When the gas-phase dissociation SiH3(NiPr2)⁺ → SiH3 + NiPr2⁺ (rearranged) is calculated with ωB97M-V//ωB97X-D3(BJ) (remark: not checked against measurements), the dissociation energy at 0 K is 1.21 eV. When the reaction SnF2(NH2)2(g) + e⁻ → SnF2(NH2)⁺(g) + NH2(g) + 2e⁻ is calculated with PBE0-D3(BJ)//ωB97X-D3(BJ) (remark: not checked against measurements; a structure keeps a stray imaginary mode), the thermochemical threshold energy at 0 K is 11.76 eV. We ran transition-state theory on CCSD(T)//PBE0-D3(BJ) on the gas-phase reaction WCl5 + H2O → WCl4(OH) + HCl (remark: not checked against measurements; spin-orbit coupling is treated only roughly; the barrier from the reactants' complex may be much higher) and found that its log10 of the rate per molecule in s⁻¹ under 100 Pa of the co-reactant (200 °C) is 1.1, its log10 of the rate per molecule in s⁻¹ under 100 Pa of the co-reactant (300 °C) is 1.4 and its log10 of the rate per molecule in s⁻¹ under 100 Pa of the co-reactant (400 °C) is 1.7. We ran ωB97X-D3(BJ) on the transition state of the gas-phase silylation Ir(EtCp)(cod) + SiH4 → Ir(SiH3)(cod) + EtCpH (singlet path, step 1 of 2; EtCpH: 1-ethylcyclopentadiene, cod: 1,5-cyclooctadiene) and found that its H-C distance (bond that the reaction forms) is 2.56 Å and its H-C Mayer bond order (bond that the reaction forms) is 0.00. We ran LAK ΔSCF on r²SCAN geometries on an In atom (with a share of the trapped electrons; neighbours O at 2.17, 2.18, 2.20, 2.29 and 2.34 Å; nearest metal In at 2.83 Å; 4.95 Å from the defect) at interstitial H (charge -1; as a hydroxyl; nearest metals Ga at 2.4 Å, Zn at 2.4 Å, Ga at 2.6 Å, In at 2.8 Å and Zn at 2.9 Å) in amorphous In-Ga-Zn oxide (In:Ga:Zn = 2:2:1) (remark: not checked against measurements; a learned potential made the glass; it may ionize in a larger cell; metals trap two of the electrons, and in HSE06 such forms are almost never as stable as charge +1; without the cell's charged background, about 0.2 eV higher per unit of positive charge) and found that its core-level In 3d binding-energy shift (relative to its element's mean in the defect-free film) is -0.22 eV. When carbon replacing zinc (CZn) in zinc monoxide (ZnO) (defect charge +2, C in a relaxed off-site position, scattering by free carriers excluded, 1e20 defects per cm³, mean over crystal directions) is calculated with PBEsol (partly with r²SCAN force constants) + T-matrix and Boltzmann transport (remark: the same calculation in r2SCAN missed its lab check on dopants that give free carriers; the defect's scattering is probably a little low; rough, as an atom is too loosely held to be harmonic), the reduction of the lattice thermal conductivity at 300 K is 67 % and the added thermal resistivity at 300 K is 44 m K/kW. We ran DFT-r2SCAN on Ta migration by the vacancy mechanism in Re in P63/mmc (on Re's site, paired with a vacancy of Re) and found that its Bader charge of Ta (at the transition state) is 1.20 e, its magnetic moment of Ta (at the transition state) is 0.0 μB, its relaxation volume (at the transition state) is 0.2 Å³ and its shortest Ta-Re distance (at the transition state) is 2.71 Å. We ran LAK + Boltzmann transport with a constant relaxation time on the lithium cobalt germanide LiCo6Ge6 in P6/mmm (relaxed using the r2SCAN functional) (remark: the same calculation in r2SCAN missed its lab check on Hall coefficients for a constant mean free path; the mean Hall coefficient's sign depends on the scattering that is assumed; so anisotropic that a polycrystal's value can lie far from the mean) and found that its ordinary weak-field Hall coefficient at 295 K (negative if electron-like) (field along a) is -1.04 ×10⁻¹⁰ m³/C, its ordinary weak-field Hall coefficient at 295 K (negative if electron-like) (field along c) is -10.5 ×10⁻¹⁰ m³/C and its ordinary weak-field Hall coefficient at 295 K (negative if electron-like) (averaged over directions) is -4.20 ×10⁻¹⁰ m³/C. We ran r²SCAN on r²SCAN+rVV10 geometries on a surface Si atom (bonded to 4 Ni and Si, and to Cl of the adsorbate; 0.1 Å above the adsorbate-free surface's top heavy atom; one of 2 alike) beside reacted SnCl4 (split into Cl2Sn (on Ni and Si) and 2 × Cl (on Si)) on clean NiSi(010) slab (Miller indices referred to the Pnma cell with b shortest) (0.89 nm⁻² coverage) (remark: the thin slab distorts; the surface is metastable, as it has a lower form; other products may be lower) and found that its Bader charge of Si (ground state) is 0.85 e and its Bader charge of Si (with the core hole, counting its charge) is 0.07 e. We ran optB88-vdW//rev-vdW-DF2 on the reaction Al(CH3)F2* → AlF2* + CH3* on Mo(111) (remark: the same calculation in rev-vdW-DF2 missed its lab check) and found that its activation barrier from the adsorbed reactant is 0.64 eV and its energy of the transition state relative to the gas-phase reactant is -2.30 eV. When an O atom (neighbours Ga at 1.86 Å (which has 4 O), Zn at 1.98 Å (4 O), In at 2.19 Å (6 O), In at 2.21 Å (5 O); 3.99 Å from the defect) at an O vacancy (charge 0; the missing O was bonded to 3 In and 1 Zn; nearest metals In at 1.7 Å, In at 1.9 Å, Zn at 2.2 Å, In at 2.7 Å and In at 3.5 Å) in amorphous In-Ga-Zn oxide (In:Ga:Zn = 5:1:3) is calculated with LAK ΔSCF on r²SCAN geometries (remark: not checked against measurements; a learned potential made the glass), the core-level O 1s binding-energy shift (relative to its element's mean in the defect-free film) is 0.55 eV. We ran DFT-r2SCAN on the bcc W(110) / 15.8 O atoms per nm² / bcc W(110) junction (listed from the bottom up, close-packed rows parallel) (remark: an idealized interface) and found that its net Bader charge per area of the O is -19.0 e/nm². We ran r²SCAN+rVV10 on wurtzite-structure GaN with 33.3% of its cation sites occupied by In ((0001) epitaxial film, +1% biaxial strain, alloy modeled by one Ga32In16N48 SQS, polarization reversal of 48 formula units along the lowest path found without constraints) (remark: not checked against measurements) and found that its switching barrier is 104.6 meV per formula unit. When the reaction Zr(acac)2* + 2 F* → Zr vacancy + ZrF2(acac)2(g) at a top Zr atom (originally bonded to already come out onto the surface, 6.4 Å from its site, and has 6 F) on fluorinated (-111) surface of monoclinic ZrO2 with 18.0 F atoms per nm² (restructured surface, 1.33 nm² supercell) is calculated with ωB97M-V//r²SCAN+rVV10 (remark: not checked against measurements; crowded by its periodic images; includes a rearrangement of the surface; the surface has many rebuilt forms, and lower ones may exist; the surface is metastable, as it has a lower form), the desorption energy of the etch product is 3.80 eV. We ran LAK on r²SCAN geometries on a Ga atom (neighbours O at 1.83, 1.83, 1.91 and 1.92 Å; H at 1.95 Å; nearest metal Ga at 3.04 Å; 1.95 Å from the defect) at interstitial H (charge 0; as H on metal; nearest metals In at 1.9 Å, Ga at 2.0 Å, Zn at 2.4 Å, In at 3.5 Å and Zn at 3.6 Å) in amorphous InGaZnO_x (In/Ga/Zn molar ratio 3/1/1) (remark: a learned potential made the glass; the structure isn't a minimum in HSE06; the isotropic part lacks core polarization; this form is never the stable one in HSE06) and found that its isotropic ⁶⁹Ga hyperfine coupling is -149 MHz, its principal ⁶⁹Ga hyperfine value (smallest in size) is -131 MHz, its principal ⁶⁹Ga hyperfine value (middle in size) is -155 MHz and its principal ⁶⁹Ga hyperfine value (largest in size) is -161 MHz. When the gas-phase addition MoOF4 + H2 → MoH(OH)F4 is calculated with ωB97X-D3(BJ), the activation entropy at 298 K and 1 bar (from separated reactants, singlet path) is -108.3 J/(mol K) and the zero-point contribution to the activation enthalpy (from separated reactants, singlet path) is 10.7 kJ/mol.